crystal, case, method, remark, ΔV (top vacuum − bottom vacuum) [mV]
bilayer of BiTeI (Te-Bi-I from the bottom) on BiTeI (I-Bi-Te from the bottom) in AcB CaB stacking, "stacking sequence read from the bottom up, capital letters denote anions", HSE06-D3(BJ) on r2SCAN+rVV10 geometries, not checked against measurements, -37.0